* ZrWTi2 [Fm-3m]: MS0 volume 17.5 Å³ per atom
* Cs2PdH6 [Fm-3m], at 3 GPa: r2SCAN+SOC volume 17.3 Å³ per atom
* TiW2Ir [P4_2/mmc, no. 131], cell parameters taken from TiV2Ir: HSE06 theoretical band gap 0.00 eV
* HfRu2B2 [I4/mmm, no. 139], under 4 GPa: r2SCAN+SOC density of states within about 0.2 eV of the Fermi level 0.572 states/eV per atom
* CuZnHgBSe4 [I-4]: MACE-MPA-0 (machine-learned potential) lowest optical phonon at the zone centre (negative if imaginary) 39.86 cm⁻¹
* FrMnBr2Cl [Cmcm, no. 63]: r2SCAN (remark: not the ground state) net magnetic moment 1.00 μB per atom
* CdPbF6 [R-3, no. 148], cell parameters taken from MgPbF6: TASK theoretical smallest direct gap 3.939 eV
* In2GaTeSe2 [P3m1, no. 156], +0.8% uniaxial deformation along [11-20]: PET-OMAD-S+D3(BJ) (machine-learned potential) lowest optical phonon at the zone centre (negative if imaginary) 11.40 cm⁻¹
* SrNiTeO6 [P312, no. 149], (0001) plane strained biaxially by +3.6%: PBEsol lowest optical phonon at the zone centre (negative if imaginary) 120.9 cm⁻¹
* BaIr2Co [R3m, no. 160]: r2SCAN volume 22.9 Å³ per atom
* TaVGa2 [Amm2], +0.8% biaxial strain in the (001) plane: r2SCAN lattice constant a 3.755 Å, lattice constant b 3.346 Å, lattice constant c 9.835 Å, density 9.981 g/cm³, mean distance to the nearest neighbour 2.491 Å, shortest distance from V to its first shell of neighbours 2.571 Å
* ordered Ba0.5Ca0.5ZnGe [Imm2, no. 44]: PBEsol theoretical band gap 0.00 eV